Simulation summary

Task: estimate the DFT (LDA) result for NaKPdC2 [P3m1].
Answer: lowest optical phonon at the zone centre (negative if imaginary) 64.96 cm⁻¹

Q: What does DFT-r2SCAN give for orthorhombic In5P4Sb [Imm2]?
A: The lowest optical phonon at the zone centre (negative if imaginary) is 43.00 cm⁻¹.

Task: estimate the DFT-PBEsol result for orthorhombic GaAl3P3As [Amm2].
Answer: lowest optical phonon at the zone centre (negative if imaginary) 71.86 cm⁻¹

Task: estimate the DFT-PBEsol result for Mn2FeNi [Pmm2] (at 4 GPa).
Answer: lowest optical phonon at the zone centre (negative if imaginary) 151.8 cm⁻¹